- NbCr2C2 (R-3m), +0.75% uniaxial strain along [1-100]: DFT (PBEsol) (remark: without LO-TO splitting) top optical phonon 628 cm-1
- ZnGa3Si4 (Imm2), on the lattice of ZnGa3Al4: vdW-DF2 density of states within about 0.2 eV of the Fermi level 0.377 states/eV per atom
- LiBrF2 (R-3m): DD-RSH-CAM calculated smallest direct gap 4.780 eV
- BaTa2O6 (Pbam): DFT (PBEsol) shear modulus (Hill average) 66.53 GPa, Young's modulus (Hill average) 171.0 GPa, Poisson's ratio (Hill average) 0.285, longitudinal speed of sound in a polycrystal 5.251 km/s, transverse speed of sound in a polycrystal 2.880 km/s
- Rb2CdF2I2 (I4/mmm), -1.5% biaxial strain in the (001) plane: DFT (PBEsol) calculated band gap 2.43 eV
- ordered Mg0.5Cd0.25Zn0.25O (P-4m2): r2SCAN+D3(BJ)-ATM calculated smallest direct gap 1.848 eV
- ordered Zr0.5Ti0.5Ge0.5Si1.5 (C2): HISS density of states within about 0.2 eV of the Fermi level 0.265 states/eV per atom
- SrAuAs (P63/mmc): TM volume 24.1 Å³/atom
- HfTi2Al4 (I4/mmm): PET-MAD-S 1.6 (machine-learned potential) (remark: without LO-TO splitting) top optical phonon 417 cm-1
- RhPt2Zn (Cmmm), -4.5% biaxial strain in the (001) plane: hybrid DFT (HSE06) volume 13.7 Å³/atom
- ordered Sn0.5Ge0.5S2 (Pc): DFT (PBEsol) bulk modulus 17 GPa
- ordered In0.25Al0.75P0.75Sb0.25 (P3m1): DFT (PBEsol) lowest optical phonon at the zone centre (negative if imaginary) 45.25 cm⁻¹